crystal & space group & case & theory & remark & result \\
\hline
clean Ru(0001) surface & - & surface Ru atom (bonded to 9 Ru, and to C of the adsorbate; level with the adsorbate-free surface's top heavy atom; one of 3 alike) beside the adsorbed product of the step Ru(dmbd)(CO)3 → C9H9O3Ru* + H* (Ru(dmbd)(CO)3 dissociates at a C-H bond of one of the diene's methyls; dmbd = 2,3-dimethylbutadiene), coverage 0.99 per nm² & r2SCAN+rVV10 & the product may have lower forms & shortest bond length Ru-Ru 2.57 Å; longest bond length Ru-Ru 2.76 Å; bond length Ru-C (to the adsorbate) 2.37 Å \\
N_O in amorphous In-Ga oxide (In:Ga = 3:1) & - & at an O site originally bonded to Ga at 1.85 Å, In at 2.17 Å, In at 2.31 Å, In at 2.32 Å, Fermi level at the conduction band minimum, against ½N2 and ½O2 & r2SCAN meta-GGA & a learned potential made the glass; not checked against measurements, and a related check on crystals missed; a single hole may be bound too weakly; one site in one model; includes a lasting rearrangement of the glass & formation energy (charge 0) 4.62 eV \\
the reaction CH3CH(CH3)OH* → CH3CH(CH3)O* + H* on Si-terminated C54-TiSi2(111) & - & - & rev-vdW-DF2 & this method missed its lab check & activation barrier from the adsorbed reactant 0.41 eV; energy of the transition state relative to the gas-phase reactant -0.16 eV \\
the gas-phase dissociative ionization e⁻ + SnMe3(SiMe3) → SnMe2(SiMe3)⁺ + CH3 + 2 e⁻ & - & - & r2SCAN-D4//ωB97X-D3(BJ) & not checked against measurements & thermochemical threshold energy at 0 K 8.63 eV \\
BN & F-43m & interstitial C & HSE06 hybrid DFT & a lower state may be missing; this method missed its lab check on levels & emission width at 300 K (electron capture at charge +1) 0.71 eV \\
bare (100)-oriented silicon surface with asymmetric dimers in a primitive (2×2) pattern & - & Ga atom (bonded to 3 C, and to Si of the surface) of intact adsorbed GaEt3, coverage 0.85 per nm² & PBEsol ΔSCF on r2SCAN+rVV10 geometries & not checked against measurements; at best metastable, as a reacted form is lower & core-level Ga 2p3/2 binding-energy shift (relative to Ga bonded to 3 C in gaseous GaEt3) -2.30 eV \\
CHCCHCC* dissociation into CHCCH* and C2* on Mo(110) & - & - & harmonic transition-state theory on r2SCAN+rVV10//rev-vdW-DF2 & the same calculation in rev-vdW-DF2 missed its lab check on barriers; the barrier may be too low, as DFT didn't follow the whole path & log10 of the forward rate constant in s⁻¹ (200 °C) 4.2; log10 of the forward rate constant in s⁻¹ (300 °C) 5.7; log10 of the forward rate constant in s⁻¹ (400 °C) 6.8; log10 of the backward rate constant in s⁻¹ (300 °C, per site at unit coverages) 0.1 \\
single adatom of Mo on W(110) with one quarter of its top-layer sites taken by Sn & - & - & transition-state theory on PBEsol with r2SCAN+rVV10's prefactor & not checked against measurements; the added element's arrangement is assumed & rate per path of hopping in the easiest direction (25 °C) 2.6e-20 s⁻¹; rate per path of hopping in the easiest direction (100 °C) 7.7e-14 s⁻¹; rate per path of hopping in the easiest direction (250 °C) 1.8e-06 s⁻¹; rate per path of hopping in the easiest direction (400 °C) 0.022 s⁻¹ \\
gas-phase reaction Zr(NMe2)3(OPh) → Zr(NMe2)3 + OPh & - & - & a collision-limit estimate on PBE0-D3(BJ) & not checked against measurements & log10 of an upper bound on the high-pressure rate constant in s⁻¹ (200 °C) -26.6; log10 of an upper bound on the high-pressure rate constant in s⁻¹ (300 °C) -18.6; log10 of an upper bound on the high-pressure rate constant in s⁻¹ (400 °C) -13.0 \\
periclase (MgO) & - & N_O, neutral, 1 unpaired electron, 1e20 defects/cm³ & PBEsol (partly with r2SCAN force constants) + T-matrix and Boltzmann transport & the same calculation in r2SCAN missed its lab check; leaves out scattering by the defect's spin or reorientation; the change in the bonds probably reaches beyond the atoms calculated; sensitive to a small gap between the defect's levels & lattice thermal conductivity at 200 K 67.9 W/(m K); lattice thermal conductivity at 400 K 34.2 W/(m K); lattice thermal conductivity at 600 K 22.0 W/(m K) \\
adsorbed BCl₃ on a fluorinated α-Al₂O₃ (0001) surface carrying 15.3 bridging F atoms per nm² & - & coverage 0.73 per nm², intact & RPA+rSE@PBEsol//r2SCAN+rVV10 & not checked against measurements & adsorption energy (negative if bound) -0.25 eV \\
polar orthorhombic (Pca21) ZrO2 & - & (001) film at -2% biaxial strain, uniform polarization reversal with oxygen crossing the cation planes, through Pbcm & r2SCAN+rVV10 & - & mean travel of the anions relative to the cations 0.677 Å; effective charge of an anion over its travel -1.96 e \\
adsorbate-free (111) surface of CoSi₂ whose outermost trilayer is Si-Co-Si & - & reaction Hf(NMe2)4 → C8H23HfN4* + H* (by C-H scission; Hf(NMe2)4 = tetrakis(dimethylamido)hafnium), 1.10 nm² cell, gas at 10 Pa & transition-state theory on r2SCAN+rVV10 & this method missed its lab check on sticking probabilities; assumes that the H is carried off; with estimated vibrations & log10 of the net rate per site in s⁻¹, ignoring competing reactions (150 °C) -1.2; log10 of the net rate per site in s⁻¹, ignoring competing reactions (250 °C) 1.6; log10 of the net rate per site in s⁻¹, ignoring competing reactions (350 °C) 3.3; log10 of the net rate per site in s⁻¹, ignoring competing reactions (450 °C) 3.9 \\
gaseous Al(CH3CH(CH2)CH3)2(acac) & - & acac: acetylacetonate & PBE0-D3(BJ) & - & dipole moment 4.41 D; HOMO energy -6.31 eV; calculated HOMO-LUMO gap 4.36 eV; zero-point energy 935.6 kJ/mol; standard entropy at 298 K 612 J/(mol K) \\
dissociation of adsorbed CH₃CH₂CHC into CH₃CHCHC* and H* on Al-terminated RuAl(100) & - & - & harmonic transition-state theory on optB88-vdW//rev-vdW-DF2 & the same calculation in rev-vdW-DF2 missed its lab check on barriers & log10 of the forward rate constant in s⁻¹ (200 °C) 4.3; log10 of the forward rate constant in s⁻¹ (300 °C) 5.7; log10 of the forward rate constant in s⁻¹ (400 °C) 6.8; log10 of the backward rate constant in s⁻¹ (300 °C, per site at unit coverages) 3.8 \\
amorphous gallium-zinc oxide (5:1 Ga:Zn) & - & O atom (bonded to 2 Ga and 1 Zn; 2.84 Å from the defect) at an O vacancy (charge +2; the missing O was bonded to 3 Ga and 1 Zn; nearest metals Ga at 1.9 Å, Zn at 2.4 Å, Ga at 2.4 Å, Ga at 2.5 Å and Ga at 3.2 Å) & HSE06 on r2SCAN geometries & such values missed their lab check; a learned potential made the glass & quadrupole coupling C_Q of ¹⁷O 5.91 MHz \\
m-HfO₂(001) on a-SiO₂ & - & O atom (bonded to 3 Si at 1.82 to 1.83 Å; 5.0 Å from the defect's centre; 3.3 Å into the amorphous SiO2 from the interface) at an O vacancy (charge +2; 0.5 Å into the monoclinic HfO2 from the interface) in a stack & HSE06 ΔSCF & atoms' shifts narrowly missed their lab check; one small model of the interface; atoms move off their sites; includes this model's interface dipole; not converged with the cell's size & core-level O 1s binding-energy shift (relative to the mean line inside the monoclinic HfO2 without the defect) 4.46 eV \\
monoclinic HfO₂(1̄11) hydroxylated with 2.3 terminal OH, 2.3 bridging OH and 2.3 H₂O per nm² & - & etch step *Hf + *OH + HCl(g) + H2O(g) → *Hf-Cl + H2O(g) + H2O(g) (HCl turning OH into H2O, with H2O as the proton's relay), 1.31 nm² cell & rev-vdW-DF2//r2SCAN+rVV10 & not checked against measurements; no saddle was found; the barrier from the intact adsorbed state is unknown & overall barrier (largest rise from any state to a later one, desorption included) 1.42 eV \\
Y adatom on Al/Y-terminated C15 Al2Y(110) & - & ideal cut, lowest-energy termination & DFT (PBEsol) & the same calculation in r2SCAN missed its lab check on pure metals' adatoms; its lowest form is Y on Al's site plus Al adatom; a lower path may exist; this ideal face wouldn't be stable in equilibrium & migration barrier (across [-110]) 2.32 eV; activation energy of diffusion, formation plus migration (across [-110], stoichiometric crystal at 300 °C) 2.80 eV; migration barrier counted from the lowest metastable state on its path (across [-110]) 2.02 eV \\
CF₂/a-SiO₂ (dried surface, strained exposed Si, 1.4 free OH nm⁻²) & - & coverage 0.69 per nm², reacted: its C on 1 O and 1 Si, inserted into a surface bond, and in the surface 1 Si-O bond opened & RPBE-D3//r2SCAN+rVV10 & the same calculation in r2SCAN+rVV10 missed its lab check; one small patch, and a learned potential made the glass; the surface is metastable, as it has a lower form; other products may be lower & reactive adsorption energy from the gas (negative if exothermic) -2.46 eV \\
gas-phase reaction AlH2I → AlH + HI & - & - & ωB97M(2)//PBE0-D3(BJ) & not checked against measurements & reaction enthalpy at 298 K 260.9 kJ/mol \\
hexagonal GaN (P63mc) with Mg substituting for 6.25% of the Ga atoms (2.7×10²¹ cm⁻³) & - & periodic array of neutral dopants, at the undoped r2SCAN lattice, no spin-orbit coupling & r2SCAN meta-GGA & not checked against measurements & Fermi level below the valence band edge (undoped host with as many holes in rigid bands) 0.269 eV; density of states at the Fermi level (undoped host with as many holes in rigid bands) 1.6e+22 per eV per cm³ \\
gaseous CoF3⁺ & - & sextet, cation of: cobalt trifluoride & ωB97X-D3(BJ) & a ground state's spin is unsure & Hirshfeld charge on the Co atom 1.05 e; Hirshfeld charge on each F atom -0.02 e; Hirshfeld spin population on the Co atom 3.35; Hirshfeld spin population on each F atom 0.55 \\
gas-phase dissociative ionization e⁻ + Hdmae → (CH3)2NCHCH2OH⁺ + H + 2 e⁻ & - & parent molecule: 2-dimethylaminoethanol & B2GP-PLYP-D3(BJ)//ωB97X-D3(BJ) & this method's mean absolute error is over its lab check's limit & thermochemical threshold energy at 0 K 9.09 eV \\